Simulation summary

formula & space group & method & result \\
\hline
orthorhombic C$_{6}$H$_{4}$Ag$_{2}$N$_{8}$ & Pna2$_{1}$ & r²SCAN+rVV10 & average partial charge on silver by Bader partitioning 0.65 e; average partial charge on carbon by Bader partitioning 0.35 e; average partial charge on nitrogen by Bader partitioning -0.47 e; average partial charge on hydrogen by Bader partitioning 0.10 e \\
Y5Pt2Sb & I4/mcm & DFT-r2SCAN & average partial charge on yttrium by Bader partitioning 1.49 e; average partial charge on platinum by Bader partitioning -2.53 e; average partial charge on antimony by Bader partitioning -2.19 e \\
monoclinic C$_{8}$H$_{12}$N$_{2}$S$_{4}$ & P2$_{1}$/c & r²SCAN+rVV10 & average partial charge on carbon by Bader partitioning 0.16 e; average partial charge on hydrogen by Bader partitioning 0.07 e; average partial charge on nitrogen by Bader partitioning -1.24 e; average partial charge on sulfur by Bader partitioning 0.09 e \\
Mg2Au6Sn & C2/m & DFT-r2SCAN & average partial charge on magnesium by Bader partitioning 1.64 e; average partial charge on gold by Bader partitioning -0.68 e; average partial charge on tin by Bader partitioning 0.79 e \\
triclinic InPuSn$_{2}$Br$_{8}$ & P-1 & r²SCAN+U & average partial charge on indium by Bader partitioning 0.77 e; average partial charge on plutonium by Bader partitioning 1.95 e; average partial charge on tin by Bader partitioning 1.21 e; average partial charge on bromine by Bader partitioning -0.64 e \\
monoclinic Mg$_{7}$Ni$_{2}$Cu$_{2}$ & C2/m & DFT-r2SCAN & average partial charge on magnesium by Bader partitioning 1.39 e; average partial charge on nickel by Bader partitioning -2.21 e; average partial charge on copper by Bader partitioning -2.65 e \\
tetragonal Fe$_{5}$Si$_{2}$B & I4/mcm & DFT-r2SCAN & average partial charge on iron by Bader partitioning 0.17 e; average partial charge on silicon by Bader partitioning -0.12 e; average partial charge on boron by Bader partitioning -0.61 e \\
orthorhombic Fe$_{5}$RuIr$_{6}$ & Immm & DFT-r2SCAN & average partial charge on iron by Bader partitioning 0.76 e; average partial charge on ruthenium by Bader partitioning 0.22 e; average partial charge on iridium by Bader partitioning -0.67 e \\